DFT results

[DFT-r2SCAN] RuVO4 in I41md, no. 109: ρ = 5.93 g/cc, decomposition energy (negative if stable) = 18 meV/atom, cohesive energy = 5.62 eV per atom, electronic density of states at the Fermi level N(EF) = 0.38 per eV per atom
[r²SCAN+U] CsNiO2 in C2/m, no. 12 (remark: the magnetic order is undecided): maximum on-site magnetic moment = 0.82 μ_B, μ0M = 0.13 T, lowest energy among non-FM spin configurations, referenced to FM = 0.0 meV per magnetic atom
[r²SCAN+rVV10] Na2WTcO6 in P21/c, no. 14: maximum on-site magnetic moment = 1.47 μ_B, μ0M = 0.00 T, lowest energy among non-FM spin configurations, referenced to FM = -164 meV per magnetic atom
[DFT-PBE] TlPd3O4 in Fm-3m: formation energy = -0.60 eV per atom
[DFT-r2SCAN] Mn2Ge in Fm-3m, no. 225: V/N = 17.7 Å^3/atom
[r²SCAN+rVV10] Hf4HgF2 in P-3m1: ρ = 12.36 g/cc, decomposition energy (negative if stable) = 113 meV/atom, cohesive energy = 5.62 eV per atom, electronic density of states at the Fermi level N(EF) = 0.25 per eV per atom
[DD-r²SCANH] cristobalite-type BPO4 in I-4: theoretical VBM–CBM gap = 12.10 eV
[DFT-r2SCAN] NaBaFe2O6 in P4/mmm, no. 123: maximum on-site magnetic moment = 2.98 μ_B, absolute DOS spin polarization at EF = 42 %, lowest energy among non-FM spin configurations, referenced to FM = 70.5 meV per magnetic atom
[r²SCAN+D4] Sc2SbS3Br3 in P21/m, no. 11: theoretical VBM–CBM gap = 1.65 eV
[DFT-r2SCAN] LaFeNiAs2 in I-4m2: formation energy = -0.81 eV per atom
[r²SCAN+rVV10] LuAlCl6 in C2/c, no. 15: magnetic moment per atom = 0.00 Bohr magnetons per atom
[r²SCAN+rVV10] Mn4As2Te in R-3m, no. 166: ρ = 5.94 g/cc, decomposition energy (negative if stable) = 12 meV/atom, cohesive energy = 3.65 eV per atom
[DFT-r2SCAN] Ca2ReC2 in Pnma, no. 62: V/N = 18.1 Å^3/atom
[r²SCAN+rVV10] RbSrBi in P-62m, no. 189: V/N = 42.7 Å^3/atom
[DFT-PBEsol] In2AlI7 in P1: ρ = 4.40 g/cc
[DFT-r2SCAN] ScBO3 in P6322, no. 182: ρ = 3.39 g/cc, cohesive energy = 6.98 eV per atom [measured: ScBO3 (calcite type, R-3c): density = 3.45 g/cm³]
[DFT-r2SCAN] NaAgMoO4 in I212121: formation energy = -1.73 eV per atom
[DFT-r2SCAN] CuFeVS4 in P-42c, no. 112: lowest energy among non-FM spin configurations, referenced to FM = -30 meV per magnetic atom
[DFT-HSE06] Rb3Bi2Br9 in P1: theoretical VBM–CBM gap = 4.07 eV [measured: Rb3Bi2Br9 (orthorhombic, Pnma): band gap = 2.62 eV]
[r²SCAN+rVV10] Ca2HfO4 in Pbam, no. 55: V/N = 13.0 Å^3/atom
[DFT-r2SCAN] HfN in P63/mmc, no. 194: bulk elastic modulus = 273 GPa [measured: HfN (Fm-3m): bulk modulus = 260 GPa]
[DFT-r2SCAN] NiAs-type PtBi: magnetic moment per atom = 0.00 Bohr magnetons per atom
[vdW-DF-cx] GeAs4Te7 in P-3m1, no. 164: formation energy = -0.03 eV per atom
[DFT-r2SCAN] K5Th2F13 in Amm2, no. 38: magnetic moment per atom = 0.00 Bohr magnetons per atom
[r²SCAN+rVV10] Cs5At4Cl in Amm2, no spin: ρ = 5.30 g/cc
[DFT-r2SCAN] hexagonal Y2O2S: ρ = 4.89 g/cc, decomposition energy (negative if stable) = -105 meV/atom, cohesive energy = 6.89 eV per atom [measured: density = 4.86 g/cm³]
[DFT-HSE06] CsTmO2 in P63/mmc, no. 194 (remark: 4f levels left out): theoretical min. direct gap = 4.41 eV
[DFT-r2SCAN] Ca2Pt2Cd in Immm, no. 71: magnetic moment per atom = 0.00 Bohr magnetons per atom
[DD-r²SCANH with spin-orbit coupling] schiavinatoite (NbBO4): theoretical VBM–CBM gap = 4.71 eV
[r²SCAN+rVV10] NaOsO3 in Pnma, no. 62: ρ = 8.11 g/cc, decomposition energy (negative if stable) = 9 meV/atom, cohesive energy = 5.13 eV per atom
[DFT-HSE06] Mg5Ir2O5(BO3)2 in C2/m, no. 12: theoretical min. direct gap = 2.34 eV
[DFT-r2SCAN] RhP2O7 in P21, no. 4: ρ = 3.64 g/cc, cohesive energy = 5.03 eV per atom